Calculated properties

| Crystal | Space group | Functional | Remark | ΔH_mix relative to SiC (Ama2) and GeC (Ama2) [meV/atom] |
|---|---|---|---|---|
| orthorhombic ordered Si0.5Ge0.5C | No. 40 | rev-vdW-DF2 | doubtful: the cell and its end members may not have kept one structure | 62.7 |